Calculated properties

compound & symmetry & system & experimental value & method & remark & result \\
\hline
AgAsO2 & C2 & (201) surface & - & r2SCAN meta-GGA & - & specific surface energy 0.4 J/m^2 \\
Y$_2$Bi$_2$O & No. 12 & - & - & r2SCAN meta-GGA & - & hyperbolic bandwidth 0.16 eV; CIELAB chroma 2; CIELAB lightness 70.2; color coordinate a* -2; CIE 1976 colour parameter b* 0.0; smallest eigenvalue of the plasma frequency tensor 1.08 eV \\
zinc-blende ZnS & No. 216 & temperature: 300, grain: 20, mass of: S, mass: 79.0 & - & Boltzmann equation in r2SCAN, with S's mass set to 79 & - & off-diagonal share of the phonon thermal conductivity at 300 K from r2SCAN Boltzmann transport with one atomic species assigned a different mass 1.00 %; 4-phonon to total scattering rate ratio τ$_{4ph}$⁻¹/τ$_{tot}$⁻¹ for heat-carrying modes with one element's mass rescaled (phonon BTE, r2SCAN, 300 K) 15.0 %; Λ$_{50}$ at 300 K (phonon BTE, r2SCAN, mass of one element changed) 90.1 nm; lattice thermal conductivity along the a axis at 300 K from the Boltzmann transport equation in r2SCAN with the atomic mass of one element changed 25.61 W m-1 K-1; κ$_L$ along b at 300 K (r2SCAN, phonon BTE, modified mass for one element) 25.61 W m-1 K-1; κ$_L$ along c at 300 K (r2SCAN BTE, mass of one atomic species changed) 25.61 W m-1 K-1 \\
AlTe & P63/mmc & - & - & HSE06 hybrid DFT & - & computed bandgap energy 1.5 eV \\
AlSiCN & Pmn21 & - & - & r2SCAN meta-GGA & - & ρ$_{calc}$ 3.24 g/cm³; energy relative to the most stable decomposition products 53 meV atom⁻¹; atomisation energy per atom 6.08 eV/atom \\
ordered In$_{0.75}$Al$_{0.25}$P & No. 215 & - & - & r2SCAN meta-GGA & - & G-modulus 38 GPa; Young's modulus (Y) 97 GPa \\
Fe$_4$Zn$_5$ & No. 139 & - & - & r2SCAN meta-GGA & - & magnetic moment per atom 1.2 μ_B/atom \\
BaIn2Al2 & I4/mmm & (001) surface & - & r2SCAN meta-GGA & - & work function 2.4 eV \\
NaGdSe$_2$ & No. 166 & - & - & r2SCAN meta-GGA & - & enthalpy of formation -2.0 eV/atom \\
M-GdNbO$_4$ & - & - & - & r2SCAN meta-GGA & - & enthalpy of formation -3.4 eV/atom \\
CuGeF$_6$ & No. 2 & - & - & Boltzmann equation in r2SCAN & without scattering by spins & max/min LTC anisotropy at 300 K (DFT-r2SCAN + BTE) 2.06; lowest directional κ$_L$ at 300 K (r2SCAN, phonon BTE) 3.30 W m-1 K-1; mean phonon thermal conductivity at 300 K calculated with the r2SCAN functional 5.13 W m-1 K-1 \\
TiMoAs$_2$ & No. 26 & - & - & phonons alone in r2SCAN, at 300 K & - & r2SCAN electron mean free path at 300 K, including any spin-orbit correction 4.7 nm; ρ$_{ph}$(300 K) 82.82 μΩ cm \\
Cu$_2$MgGeSeS$_3$ & No. 8 & - & - & r2SCAN meta-GGA & - & lattice thermal conductivity along the most conductive direction at 300 K (BTE, r2SCAN) 5.75 W m-1 K-1 \\
NdNiSi$_3$ & No. 65 & - & - & r2SCAN meta-GGA & 4f levels left out & computed bandgap energy 0.0 eV \\
rhombohedral B$_{13}$C$_2$ & - & - & B6.5C (alloy, R-3m): density 2.44 g/cm³ (X-ray) & r2SCAN meta-GGA & - & ρ$_{calc}$ 2.46 g/cm³; energy relative to the most stable decomposition products -8 meV atom⁻¹; atomisation energy per atom 6.45 eV/atom; DOS at the Fermi level 0.22 per eV per atom \\
La$_3$FeO$_6$ & No. 36 & - & - & r2SCANh & - & computed smallest valence-to-conduction band separation at the same k-point 4.46 eV; computed E$_{gap}$ with SO coupling 3.88 eV; ρ$_{calc}$ 5.98 g/cm³; energy relative to the most stable decomposition products 4 meV atom⁻¹ \\
KHfTe$_2$ & No. 164 & spin polarisation off & - & r2SCAN+rVV10 & - & ρ$_{calc}$ 6.42 g/cm³; atomisation energy per atom 4.20 eV/atom; DOS at the Fermi level 0.512 per eV per atom \\
V$_3$CAs & No. 63 & - & - & r2SCAN meta-GGA & - & G-modulus 87 GPa; Young's modulus (Y) 229 GPa \\
Fe$_6$SiB$_2$ & No. 189 & (20$\bar{2}$1) surface plane & - & r2SCAN meta-GGA & - & specific surface energy 2.1 J/m^2 \\
SrGeTeO6 & P312 & - & - & r2SCAN with the gap of HSE06, with independent particles & - & highest principal refractive index n$_{max}$ (λ → ∞) 1.79; WDD single-effective-oscillator energy E$_o$ 11.3 eV \\
ZrAsS & No. 71 & - & - & Boltzmann equation in r2SCAN+rVV10 & without scattering by electrons; metallic, and in good metals electrons carry most of the heat; the lattice part leaves out scattering by electrons, so may be too high & max/min LTC anisotropy at 300 K (DFT-r2SCAN + BTE) 1.79; lowest directional κ$_L$ at 300 K (r2SCAN, phonon BTE) 12.23 W m-1 K-1; average κ$_{lat}$ (r2SCAN+vdW, 300 K) 17.3 W m-1 K-1 \\
Sr2PbO4-type Cd$_2$SnO$_4$ & - & - & - & r2SCANh & - & computed smallest valence-to-conduction band separation at the same k-point 2.00 eV; ρ$_{calc}$ 7.70 g/cm³; energy relative to the most stable decomposition products -15 meV atom⁻¹ \\
HfNiSi & No. 62 & (013) surface plane, spin polarisation off & - & r2SCAN meta-GGA & - & specific surface energy 2.3 J/m^2 \\
NiTeO$_4$ & No. 14 & - & - & r2SCAN+U with independent particles and r2SCAN+U's gap, where absorption reaches 1 per μm & 0.63 eV above the gap & E(α = 1 μm⁻¹) 2.40 eV \\
LuAuS2 & P63/mmc & - & - & r2SCAN meta-GGA & - & enthalpy of formation -1.5 eV/atom \\
ordered Mg$_{0.5}$Cd$_{0.5}$SnP$_2$ & No. 82 & - & - & Boltzmann equation in r2SCAN & - & fractional contribution of intermode tunnelling to κ$_{ph}$ at T = 300 K from the phonon Boltzmann equation in r2SCAN 0.32 %; max/min LTC anisotropy at 300 K (DFT-r2SCAN + BTE) 1.02; lowest directional κ$_L$ at 300 K (r2SCAN, phonon BTE) 15.29 W m-1 K-1; average frequency-normalised phonon linewidth at 300 K (Boltzmann transport, r2SCAN) 0.59 %; mean phonon thermal conductivity at 300 K calculated with the r2SCAN functional 15.41 W m-1 K-1 \\
Ag2In2TeSe3 & C2 & - & - & r2SCAN+rVV10 & - & bulk elastic modulus 51 GPa \\
HgZnSeS & R3m & gap: HSE06, wavelength: 2000, height: 310 & - & MPB, on r2SCAN+rVV10 with the gap of HSE06 & - & minimum center-to-center spacing of two waveguides at a wavelength of 2000 nm 1905 nm \\
MgHfN2 & I41/amd & temperature: 300, mass of: Mg, mass: 40.1 & - & Boltzmann equation in r2SCAN, with Mg's mass set to 40.1 & - & off-diagonal share of the phonon thermal conductivity at 300 K from r2SCAN Boltzmann transport with one atomic species assigned a different mass 2.68 %; 4-phonon to total scattering rate ratio τ$_{4ph}$⁻¹/τ$_{tot}$⁻¹ for heat-carrying modes with one element's mass rescaled (phonon BTE, r2SCAN, 300 K) 10.2 %; Λ$_{50}$ at 300 K (phonon BTE, r2SCAN, mass of one element changed) 154.3 nm; lattice thermal conductivity along the a axis at 300 K from the Boltzmann transport equation in r2SCAN with the atomic mass of one element changed 13.27 W m-1 K-1; κ$_L$ along b at 300 K (r2SCAN, phonon BTE, modified mass for one element) 13.27 W m-1 K-1; κ$_L$ along c at 300 K (r2SCAN BTE, mass of one atomic species changed) 11.91 W m-1 K-1 \\
EuGd$_2$Se$_4$ & No. 122 & - & - & r2SCAN meta-GGA & the magnetic order is undecided & site magnetic moment (max.) 7.00 μ_B; magnetic polarization J 0.00 T; magnetic energy difference ΔE = E$_{other}$ − E$_{FM}$ (lowest-energy other order) -4 meV per magnetic atom \\
GdRu$_3$B$_2$ & No. 191 & (10$\bar{1}$1) surface plane & - & r2SCAN meta-GGA & - & specific surface energy 2.3 J/m^2 \\
fluorite-type PtSn$_2$ & No. 225 & - & - & the Boltzmann equation for a metal (on r2SCAN's electron-phonon coupling, with PBEsol's spin-orbit correction) & - & r2SCAN electron mean free path at 300 K, including any spin-orbit correction 11.7 nm; ρ$_{ph}$(300 K) from r2SCAN with any SOC correction 14.52 μΩ cm; ρ(300 K) for 8 nm × 8 nm wire (r2SCAN, SOC-corrected where applicable) 26.8 μΩ cm; Drude transport lifetime τ$_{tr}$ at T = 300 K 11.5 fs; maximum-to-minimum directional resistivity ratio from r2SCAN with any spin-orbit coupling correction 1.00; phonon-limited resistivity at 300 K along the most conductive direction (r2SCAN, with any spin-orbit correction) 14.52 μΩ cm \\